fully dehydroxylated α-quartz SiO₂(0001) surface terminated by siloxane bridges, reaction WF6 → WF5* + F* (dissociative adsorption), 1.44 nm² supercell by r2SCAN+rVV10 (remark: charges from the smooth valence density) → Bader charge of the reacting Si atom at the transition state 3.24 e, Bader charge of the reacting O atom at the transition state -1.38 e, Bader charge of the reacting W atom at the transition state 3.40 e, Bader charge of the reacting F atom at the transition state -0.84 e